bond cleavage in N2H4* to yield NH2NH* and H* on Rh(211) with an acetylacetonate adlayer of 1.7 ligands nm⁻² (1.78 nm² cell, acac: acetylacetonate) was studied in harmonic transition-state theory on RPBE//rev-vdW-DF2 (remark: any barrier to entering the layer is left out), where its log10 of the reactive sticking coefficient at 300 °C, neglecting site blocking by the layer equals -3.9.